Computed values

formula	functional	remark	energy change of the surface reaction, each species adsorbed on its own [eV]
the reaction Al(CH3)2Cl* → Al(CH3)Cl* + CH3* on Rh(100)	optB88-vdW//rev-vdW-DF2	this method puts whole depositions too far uphill	-0.37